DFT results

Formula, Space group, System, Functional, Remark, Result
oxidative reaction of the ClO⁻ ion with the Ge–Ge linkage of GeH(GeH3)2–GeH3 (a molecular model of germanium) in aqueous medium, -, "one-step oxidation pathway at c_etchant = 1 M, model with 3 additional explicit H₂O", ωB97M-V/C-PCM//B3LYP-D4, "this method missed its lab check; only the oxidant's O transfer was searched, and its Cl transfer may be much faster; ωB97M-V's barriers for Ge and SiGe are far above those from measured etch rates", "Gibbs energy barrier at 25 °C (largest rise from the reactants or any minimum reached first) 117.7 kJ/mol; log10 of the Eyring rate per bond in s⁻¹ (25 °C, 1 mol/L of etchant) -7.8"
pristine (001) facet of monoclinic-phase HfO2, -, "ordered monolayer of the thiol C6HF5S (R-SH → RS* + H*, R = pentafluorophenyl, H* on a surface anion), grafting density 1.9 molecules/nm², 1 per simulation cell", r2SCAN+rVV10 on rev-vdW-DF2 geometries, not checked against measurements; the surface may rebuild to a lower form; the reference surface relaxed to a lower form, "reaction energy per molecule (from the uncoated surface and the gas, negative if favourable) -2.35 eV"
zirconium mononitride, Fm-3m, Fe(i), PBEsol on r2SCAN geometries, not checked against measurements, solution energy (against bulk Fe) 6.28 eV
extra Ir atom in amorphous SiOₓ with x = 1.5, -, electron chemical potential at midgap, r²SCAN, not checked against measurements; the glass is a bond-switching model; no lower charge was tried, most stable charge state 0.00 e
Si monovacancy near the interface between Al2O3 and Si(001), -, "0.2 Å into the Si from interface 1, the upper (001) face of Si against Al2O3, at a site bonded to 2 O + 2 Si", HSE06, one site in one model; one charge is only metastable; includes a wider rearrangement of the stack; its rebonding leaves an atom further out short of a bond; not converged with the cell's size; this method missed its lab check, transition level above valence band of Si (0/-1) 1.73 eV; transition level below conduction band of Si (0/-1) -0.61 eV; transition level above valence band of amorphous Al2O3 (0/-1) 3.92 eV; transition level below conduction band of amorphous Al2O3 (0/-1) 1.52 eV
CoCl2 adsorbate on Si-terminated CoSi2(111) bearing 9.0 Cl atoms nm⁻², -, 1.12 nm² surface supercell, optB88-vdW//rev-vdW-DF2, "the same calculation in rev-vdW-DF2 missed its lab check on clean surfaces; the surface itself rearranges; the layer rearranges into a higher form than its reference, and a lower one may exist; an adsorbed state may be short-lived; may include a further rebuilding of the surface", adsorption energy (negative if bound) -1.07 eV; change in adsorption energy from the clean surface (positive if weaker) 2.30 eV
wurtzite gallium(III) nitride, P63mc, "Be(i)-Fe(Ga) pair, charge +1, spin 2, about Cs symmetry, nucleus: Ga with 4 N at 1.88 to 2.02 Å and 1 Be at 2.27 Å, 3.6 Å from the atom with the most spin, mean of 2 alike", DD-PBE0 on HSE06 geometries, the isotropic part lacks core polarization, isotropic ⁶⁹Ga hyperfine coupling a 7.46 MHz; axial ⁶⁹Ga hyperfine coupling b (A∥ = a + 2b) 0.69 MHz
Bi ad-cluster of 4 atoms on Rh(111), -, no chemical reaction with the support, GGA-PBEsol, "the same calculation in r2SCAN+rVV10 missed its lab check; a larger cell may hold a lower, longer shape", energy of the heaped or upright form less the flat-lying form 3.38 eV